(0001) face of beta-Si3N4 covered with 6.0 OH and 6.0 NH per nm², ordered monolayer of the aminosilane C14H16F17NSi (O-H* + R-SiMe2(NMe2) → O-SiMe2R* + HNMe2, R = 1H,1H,2H,2H-perfluorodecyl), surface density 2 molecules per nm², 1 in each cell by rev-vdW-DF2 → number of gauche bonds in the tails 0 per cell, mean number of bonds to the surface 1 per molecule, bond length from the molecule's Si to the surface's O 1.68 Å
wurtzite Al0.67Sc0.33N with B on 12.5% of the cation sites, stress-free, one quasi-random Al26Sc16B6N48 cell by DFT-HSE06 (remark: the same calculation in r2SCAN+rVV10 missed its lab check) → electromechanical coupling kt² 17.3 %
non-crystalline SiO2, one NO molecule by r²SCAN on r²SCAN+rVV10 geometries (remark: not checked against measurements; a learned potential made the glass; the search can miss sites where the gas takes an electron or reacts) → solution energy at the lowest site (from the free gas, negative if bound, median over 5 cells) -0.12 eV
Y_Hf–V_O pair at the 180° domain wall lying in the (010) plane of the polar o-phase (Pca2₁) of HfO2, Pbca-type DW (tetragonal-mode reversal, no polar-layer shift), charge state +1, complex at (0, 0, 0) and (0.25, -0.25, -0.25) of the nonpolar parent, 3-coordinate O site, 53 Å² of DW per complex, DW migration with O crossing the cation plane by PBEsol on r²SCAN+rVV10 geometries (remark: not checked against measurements) → barrier for the same area of wall without the defect 0.806 eV
the reaction MoCl4* + SiI3* → MoCl3* + SiClI3* on Si-terminated tetragonal MoSi2(112) by harmonic transition-state theory on RPBE//rev-vdW-DF2 (remark: an adsorbate has partly split; the surface itself rearranges; further bonds break past the saddle) → log10 of the backward rate constant in s⁻¹ (300 °C, per site at unit coverages) -8.6
non-crystalline Si4O5N2, one NH3 molecule, most stable location in one simulation box, center-to-nearest-atom distance in undisturbed glass: 2.43 Å, shortest contact: N···Si 1.84 Å by r²SCAN+rVV10 (remark: not checked against measurements; a learned potential made the glass; bonds of the glass change) → solution energy (from the free gas, negative if bound) -2.01 eV, zero-point correction to the solution energy 0.16 eV
2×1-reconstructed Ge(001), otherwise Cl-terminated, reaction Si2H6(g) → Si2H5* + H* (dissociative adsorption) at the two atoms of one dimer (bare Ge and bare Ge), slab model with a 2.56 nm² lateral cell by rev-vdW-DF2//r²SCAN+rVV10 (remark: not checked against measurements) → adsorption energy before reaction (negative if bound) -0.86 eV, reaction energy (from the separated reactants to the product) -1.39 eV
dissociation of Pt(PF3)4⁺ into Pt(PF3)3⁺ and PF3 in the gas phase by ωB97M-V//ωB97X-D3(BJ) (remark: not checked against measurements) → dissociation energy at 0 K 1.06 eV